Calculated properties

HSE06 (partly with r2SCAN force constants) + T-matrix predicts that Co at the Si position (Co$_{Si}$) in 3C-SiC [F$\bar{4}$3m] (charge +1) (remark: not checked against measurements; the defect's scattering is probably a little low; a weak resonance can come from the cell's size; from a small supercell, whose images affect the defect strongly) has a resonance frequency for phonon scattering of 6.6 THz.